Computed values

Mg$_{8}$Bi$_{2}$Te$_{5}$(102) slab (C2); r²SCAN+rVV10; surface energy per unit area 0.5 J/m^2
Co$_{3}$Si(10$\bar{1}$0) slab (P6$_{3}$/mmc); r2SCAN; surface energy per unit area 1.8 J/m^2
MoNa$_{3}$N$_{3}$(010) slab (Pc); r2SCAN; surface energy per unit area 0.6 J/m^2
Li4Mn3Cr(PO4)4 (Pm), (110) surface; r2SCAN; surface energy per unit area 0.9 J/m^2
Ru$_{2}$Sm$_{2}$Ce(11$\bar{2}$) slab (C2/c); r2SCAN; surface energy per unit area 1.1 J/m^2
Mn2FeGa (Imm2), (110) surface; r2SCAN; surface energy per unit area 1.9 J/m^2
Ni$_{4}$FeHf(311) slab (F$\bar{4}$3m); r2SCAN; surface energy per unit area 2.4 J/m^2
SnHgBaTe$_{4}$(111) slab (Ama2); r²SCAN+rVV10; surface energy per unit area 0.4 J/m^2
SnPbAgSbTe$_{4}$(001) slab (Pmmm); r2SCAN; surface energy per unit area 0.2 J/m^2
Ir$_{2}$CoFe(111) slab (I$\bar{4}$m2); r2SCAN; surface energy per unit area 2.5 J/m^2
ZrSc$_{2}$O(100) slab (Cmmm); r2SCAN; surface energy per unit area 1.3 J/m^2
Fe8Rh7Ag (Pm-3m), (100) surface; r2SCAN; surface energy per unit area 2.1 J/m^2